Computed values

According to PET-OMat-S (machine-learned potential), Mg3VRh4 (space group R-3m) has a Hill shear modulus of 66.83 GPa, a VRH Young's modulus of 172.8 GPa, an elastic stiffness c11 of 230.1 GPa, an elastic stiffness c12 of 94.53 GPa, an elastic stiffness c13 of 88.82 GPa and an elastic stiffness c33 of 249.2 GPa. According to DFT-PBEsol, the (100) surface of MgRh2Zn2 (space group P4/mbm) (13.8 Å film) has a WF of 4.38 eV. According to r²SCAN-L, Zr5C4 (space group R-3m) (remark: doubtful: it includes the strain energy of another functional's geometry) has a ΔH_f of -0.92 eV/atom. According to DFT-r2SCAN, a (100)-oriented film of Ti2RuSi2 (about 9 Å thick, orientation given in the ordered crystal's axes, with hafnium in place of the outermost titanium) has a WF of 4.00 eV.